crystal, symmetry, system, method, remark, result
Y4Sc3, I4/mmm, "(101) surface, 6.8 Å film", HSE06, -, average DOS within approximately ±0.2 eV of the Fermi level 1.364 states/eV per atom
Co2PtNi4, Imm2, -, r²SCAN, -, average DOS within approximately ±0.2 eV of the Fermi level 0.939 states/eV per atom; spin polarisation near the Fermi level -66.65 %; Voigt–Reuss–Hill shear modulus 87.18 GPa; modulus of elasticity (Hill average) 231.1 GPa; maximum site-projected spin moment 2.081 μB; Poisson's ratio (Hill) 0.325
tetragonal La3Zn2 intermetallic, I4/mmm, "(001) face, t_film = 9.5 Å", vdW-DF3-opt2, -, average DOS within approximately ±0.2 eV of the Fermi level 1.066 states/eV per atom
tetragonal Ba2LaAu intermetallic, P4mm, "(110) face, t_film = 8.3 Å", HSE06, -, average DOS within approximately ±0.2 eV of the Fermi level 1.122 states/eV per atom
Nb8Fe, Fmmm, "(010) surface, 9.7 Å film", HSEsol, -, average DOS within approximately ±0.2 eV of the Fermi level 0.738 states/eV per atom
orthorhombic Hf5Zn intermetallic, Cmmm, "(010) face, t_film = 12.9 Å", GGA-PBEsol, -, average DOS within approximately ±0.2 eV of the Fermi level 1.421 states/eV per atom
cubic BaBi3 intermetallic, Pm-3m, "(111) face, t_film = 8.8 Å", HSE06, doubtful, average DOS within approximately ±0.2 eV of the Fermi level 0.510 states/eV per atom
monoclinic Zr3MoC2N2, Cm, "(010) face, t_film = 6.4 Å", r²SCAN, -, average DOS within approximately ±0.2 eV of the Fermi level 0.391 states/eV per atom